First-principles data

| compound | space group | method | computed minimum direct energy gap [eV] |
|---|---|---|---|
| YBiTe₃ (yttrium bismuth telluride) | R3m, no. 160 | hybrid DFT (HSE06) | 1.45 |